Computed values

At the r²SCAN+rVV10 level, NH3 adsorbed on α-cristobalite SiO2(101) with 4.9 single silanols per nm² (coverage 0.61 per nm², intact) shows a smallest H-acceptor separation among surface-donated O-H···N hydrogen bonds of 1.61 Å and a largest change in N-H bond length on adsorption of 0.005 Å.